When the platinum-antimony pair (Pt(Si)–Sb(Si)) in silicon (charge -1, atom: Sb with 3 Si at 2.53 to 2.54 Å and 1 Pt at 2.55 Å, part of the defect) is calculated with r²SCAN ΔSCF (remark: such values missed their lab check, which had only other elements; the ground state's spin is unsure; one k-point can split like atoms by about 0.3 eV), the Sb 3d binding energy minus that of antimony substituting for silicon in charge state +1 is -1.27 eV, the initial-state component of the Sb 3d XPS chemical shift, referenced to antimony substituting for silicon in the +1 charge state is -1.24 eV and the final-state screening term in ΔEB(Sb 3d) relative to Sb_Si(q = +1) is -0.03 eV.